Computed values

r2SCAN predicts that Mn2CuGa4 [I4/mmm] has an energy of formation of -0.10 eV per atom.

r²SCAN+rVV10 predicts that PtIrTe6 [R-3] has an energy of formation of -0.22 eV per atom.

r²SCAN+U predicts that RbNaPu2I8 [P2/m] has an energy of formation of -1.49 eV per atom.

r²SCAN+rVV10 gives Sr2ZnBiAs [P21/m] an energy of formation of -0.98 eV per atom.

r²SCAN+rVV10 predicts that Ba3FeUSe6 [R-3c] has an energy of formation of -1.84 eV per atom.

r2SCAN predicts that Ti12In3Bi [Pmmm] has an energy of formation of -0.19 eV per atom.

r2SCAN predicts that Am4Cm6O19 [Cm] has an energy of formation of -3.15 eV per atom.

r2SCAN gives Sr2IrCuIn4 [Amm2] an energy of formation of -0.46 eV per atom.

r2SCAN predicts that RbTa(PO4)2 [P-3] has an energy of formation of -2.67 eV per atom.

r2SCAN predicts that MgSb2O2(PO4)2 [P1] has an energy of formation of -2.06 eV per atom.

r²SCAN+rVV10 gives Fr2LiEuBr6 [Fm-3m] an energy of formation of -1.94 eV per atom.

r2SCAN predicts that Ti2VPdN [P4/mmm] has an energy of formation of -1.03 eV per atom.

r2SCAN gives Ca2Cu3Ge [P63/mmc] an energy of formation of -0.28 eV per atom.

r²SCAN+rVV10 predicts that CsRbNa2S2 [P4mm] has an energy of formation of -1.30 eV per atom.

r2SCAN gives Rh2Pt8Sn [C2/m] an energy of formation of -0.12 eV per atom.

r2SCAN predicts that TiVS2 [Pmma] has an energy of formation of -1.40 eV per atom.

r²SCAN+rVV10 gives Ag2MgInSe4 [I-4] an energy of formation of -0.55 eV per atom.

r²SCAN+rVV10 predicts that CdInIBr4 [C2/m] has an energy of formation of -0.83 eV per atom.

r2SCAN gives Cu3CoS4 [P-43m] an energy of formation of -0.28 eV per atom.

r2SCAN gives TlCuCrS3 [P21/m] an energy of formation of -0.64 eV per atom.

r²SCAN+rVV10 gives Ag2Br4Cl [C2/m] an energy of formation of -0.29 eV per atom.

r2SCAN predicts that URhGe2 [Immm] has an energy of formation of -0.64 eV per atom.

r²SCAN+U gives BaFe2F8 [C2] an energy of formation of -3.09 eV per atom.

r2SCAN gives Hf3Zr3CoSb2 [P-62m] an energy of formation of -0.60 eV per atom.